formula  case  functional  remark  rising-edge energy at 0.25 Mb in the O K-edge absorption spectrum [eV]  centre of gravity of the oxygen K-edge X-ray absorption spectrum over 528–548 eV [eV]  X-ray absorption peak energy E_p (O K edge, 1st of 3 peaks) [eV]  O K-edge absorption peak energy (2nd of 3 peaks) [eV]  O K-edge XANES peak position (peak 3 of 3) [eV]
low-density amorphous structure of InGaZnO₄ at 5.53 grams per cubic centimetre  O atom (neighbours Ga at 1.83 Å (which has 4 O), In at 2.14 Å (6 O), Zn at 2.15 Å (4 O), In at 2.59 Å (5 O)), no defects, quench #7, broadening = 1 eV, energy calibrated to expt. ZnO peak  r2SCAN with half a core hole  such values missed their lab check; a learned potential made the glass  531.68  538.35  533.7  535.7  537.2